Calculated properties

Formula & Symmetry & Theory & (∂E_g/∂T)_V at 300 K [meV/K] & Zero-point vibrational correction to the bandgap without lattice expansion [meV] & Phonon-induced band gap shift at 300 K (fixed lattice, including zero-point motion) [meV] \\
\hline
cubic Ba2PdHfO6 & Fm-3m & r2SCAN & -0.43 & -376 & -442 \\